Simulation summary

Ba4CuAuO4Cl2 (C2/m) by revTPSS (remark: doubtful: it includes the strain energy of another functional's geometry) -> ΔH_mix relative to Ba2AuO2Cl (R-3m) and Ba2CuO2Cl (R-3m) 0.238 meV atom⁻¹